DFT results

amorphous In-Zn oxide (In:Zn = 1:1), O atom (bonded to 1 In and 3 Zn; 3.65 Å from the defect) at an O vacancy holding two H (charge +2; as one H on metal and a hydroxyl; the missing O was bonded to 2 In and 1 Zn; nearest metals Zn at 1.9 Å, In at 2.0 Å, In at 2.3 Å, In at 3.2 Å and In at 3.4 Å) | LAK on r²SCAN geometries (remark: such values missed their lab check; a learned potential made the glass) | nuclear quadrupole coupling constant C_Q of ¹⁷O: 2.20 MHz
InGaZnO4 (amorphous), O atom (bonded to 1 In, 1 Ga and 1 Zn; 3.06 Å from the defect) at interstitial H (charge -1; as H on metal; nearest metals Zn at 1.7 Å, Zn at 1.7 Å, Ga at 2.8 Å, Zn at 3.4 Å and Ga at 3.5 Å) | HSE06 on r²SCAN geometries (remark: such values missed their lab check; a learned potential made the glass; usually not the lowest form at this charge; includes a lasting rearrangement of the glass) | nuclear quadrupole coupling constant C_Q of ¹⁷O: 5.82 MHz
amorphous In-Ga oxide (In:Ga = 2:1), O atom (bonded to 1 In and 2 Ga at 1.89 to 2.15 Å), defect-free, quenched sample 2 | r²SCAN with semicore states (remark: such values missed their lab check; a learned potential made the glass) | nuclear quadrupole coupling constant C_Q of ¹⁷O: 4.34 MHz
amorphous indium gallium zinc oxide with an atomic ratio of In:Ga:Zn = 10:1:1, O atom (bonded to 4 In; 2.60 Å from the defect) at interstitial H (charge +1; as a hydroxyl; nearest metals In at 2.7 Å, In at 2.7 Å, In at 2.8 Å, In at 2.8 Å and In at 2.9 Å) | LAK on r²SCAN geometries (remark: such values missed their lab check; a learned potential made the glass) | nuclear quadrupole coupling constant C_Q of ¹⁷O: -1.67 MHz